First-principles data

An O atom (bonded to 3 In; to 4 In without the defect; 1.98 Å from the defect) at an O vacancy (charge +2; the missing O was bonded to 3 In; nearest metals In at 2.2 Å, In at 2.3 Å, In at 2.4 Å, Ga at 3.6 Å and Ga at 3.8 Å) in amorphous oxide of In and Ga in the atomic ratio 3:1 was studied in r²SCAN (remark: such values missed their lab check; a learned potential made the glass; includes a lasting rearrangement of the glass), where its ¹⁷O QCC (C_Q) equals 6.46 MHz and its electric-field-gradient (EFG) asymmetry η equals 0.13.